First-principles data

compound; symmetry; case; method; remark; calculated smallest direct gap [eV]
trigonal Mo2SSe2Te; P3m1; +1.5% biaxial strain in the (0001) plane, other dimensions held; GW (G0W0@LDA); doubtful; 1.637